Calculated properties

Within DFT-r2SCAN, the 197Au Mössbauer spectrum of Sc3AgAu2 (space group P4/mmm) is found to have a quadrupole splitting (QS) at the Au site of -0.32 mm/s, a V$_{zz}$ at the Au nucleus of -3.03 ×10²¹ V/m² and an Au-site field-gradient asymmetry parameter of 0.00.